Computed values

Compound  Symmetry  Method  Second-order elastic constant C44 [GPa]  Poisson's ratio (Voigt–Reuss–Hill average)  Polycrystalline longitudinal sound velocity [km/s]  Polycrystalline shear wave velocity [km/s]  θD^el [K]
Be2Cd6Se5Te3  P3m1  PET-OMAD-S (machine-learned potential)  14.98  0.358  3.545  1.667  185.3